Simulation summary

When FeNiB$_{2}$ in Amm2, no. 38 (+2.4% uniaxial strain parallel to [010]) is calculated with LDA, the electronic DOS in a window of about ±0.2 eV centered on the Fermi energy is 0.557 states/eV per atom, the average v$_{F}$ is 2.190 10⁵ m/s, the largest single-site spin moment (m$_{max}$) is 0.514 μB, the energy difference ΔE with respect to the unstrained lattice is 3.272 meV per atom and the uniaxial stress (+ tensile, − compressive) is 5.326 GPa.
We ran PBE on Li$_{5}$Sb in R32, no. 155 and found that its electronic DOS in a window of about ±0.2 eV centered on the Fermi energy is 0.401 states/eV per atom.
We ran PBEsol on FeSb2 in Pnnm (remark: doubtful) and found that its electronic DOS in a window of about ±0.2 eV centered on the Fermi energy is 0.492 states/eV per atom.
When rhodium aluminide in R$\bar{3}$m, no. 166 is calculated with r2SCAN, the electronic DOS in a window of about ±0.2 eV centered on the Fermi energy is 0.655 states/eV per atom, the average v$_{F}$ is 5.658 10⁵ m/s, the VRH shear modulus G is 75.54 GPa, the modulus of elasticity (Hill average) is 200.0 GPa, the energy relative to the P3m1 phase is -332.9 meV per atom and the Poisson's ratio (Voigt–Reuss–Hill average) is 0.324.
We ran PBE on a sheet of GeGaSbTe$_{4}$ and found that its electronic DOS in a window of about ±0.2 eV centered on the Fermi energy is 0.392 states/eV per atom.
We ran LDA on ordered MnNi$_{2}$In$_{0.5}$Ga$_{0.5}$ in R$\bar{3}$m, no. 166 and found that its electronic DOS in a window of about ±0.2 eV centered on the Fermi energy is 0.671 states/eV per atom, its DOS spin polarization near E$_{F}$ is -25.90 % and its largest single-site spin moment (m$_{max}$) is 3.162 μB.
When ordered Ta$_{0.5}$Nb$_{1.5}$CN in C2/m, no. 12 is calculated with PBE, the electronic DOS in a window of about ±0.2 eV centered on the Fermi energy is 0.350 states/eV per atom.
We ran LDA on Ag$_{5}$CuSn$_{2}$ in Pm, no. 6 (-1.5% uniaxial strain parallel to [001]) and found that its electronic DOS in a window of about ±0.2 eV centered on the Fermi energy is 0.269 states/eV per atom, its energy difference ΔE with respect to the unstrained lattice is 0.843 meV per atom and its uniaxial stress (+ tensile, − compressive) is -0.873 GPa.
When Fe$_{4}$Co$_{3}$Pd in Im$\bar{3}$m, no. 229 is calculated with LDA, the electronic DOS in a window of about ±0.2 eV centered on the Fermi energy is 1.206 states/eV per atom, the DOS spin polarization near E$_{F}$ is -75.10 % and the largest single-site spin moment (m$_{max}$) is 2.617 μB.
When a sheet of ordered NbS$_{1.5}$Se$_{0.5}$ (biaxial strain ε$_{∥}$ = +1.2%) is calculated with LDA, the electronic DOS in a window of about ±0.2 eV centered on the Fermi energy is 0.823 states/eV per atom, the energy difference ΔE with respect to the unstrained lattice is 3.408 meV per atom and the mean in-plane 2D stress (positive = tensile) is 1.641 N/m.
When Mg2AuAg in Fm-3m (-3% biaxial strain in the (111) plane) is calculated with revPBE, the electronic DOS in a window of about ±0.2 eV centered on the Fermi energy is 0.271 states/eV per atom, the average v$_{F}$ is 12.76 10⁵ m/s and the mean in-plane stress σ$_{∥}$ (positive = tensile) is -5.334 GPa.
We ran PBEsol on SbTe$_{4}$ in P4/mcc, no. 124 ((001) biaxial strain, ε$_{∥}$ = +2.4%, ε$_{⊥}$ = 0) (remark: doubtful) and found that its electronic DOS in a window of about ±0.2 eV centered on the Fermi energy is 0.483 states/eV per atom and its energy difference ΔE with respect to the unstrained lattice is 14.97 meV per atom.
We ran WC on RbTlTe$_{2}$ in P6$_{3}$/mmc, no. 194 (remark: doubtful) and found that its electronic DOS in a window of about ±0.2 eV centered on the Fermi energy is 0.314 states/eV per atom.
We ran LDA on Hf$_{4}$CN$_{3}$ in Pm$\bar{3}$m, no. 221 and found that its electronic DOS in a window of about ±0.2 eV centered on the Fermi energy is 0.271 states/eV per atom.
We ran LAK on Ta6CN2 in P312 (+2.4% uniaxial strain along [0001], other dimensions held) and found that its electronic DOS in a window of about ±0.2 eV centered on the Fermi energy is 0.282 states/eV per atom.
We ran PBEsol on LiPd$_{2}$Sn in Fm$\bar{3}$m, no. 225 and found that its electronic DOS in a window of about ±0.2 eV centered on the Fermi energy is 0.398 states/eV per atom, its average v$_{F}$ is 8.635 10⁵ m/s, its VRH shear modulus G is 25.16 GPa, its modulus of elasticity (Hill average) is 70.75 GPa, its elastic constant C$_{11}$ is 131.2 GPa and its elastic constant C$_{12}$ is 122.3 GPa.